Calculated properties

Q: What does r2SCAN give for the N(O)-V(O) complex in monoclinic zirconium dioxide (space group P2_1/c, no. 14) (remark: at or just beyond a band edge in HSE06)?
A: The transition level above valence band (-1/-2) is 4.38 eV.

Q: What does r²SCAN+rVV10 give for the Ca5Sn2As6(1 0 0) surface (space group Pbam, no. 55) (top layer a half-occupied layer of Ca, then As, from the bulk band edges)?
A: The electron affinity is 2.71 eV.